First-principles data

r2SCAN meta-GGA predicts that orthorhombic Ba2 Rh3 Sn5 (No. 72) has a calculated Eg (with SOC) of 0.00 eV.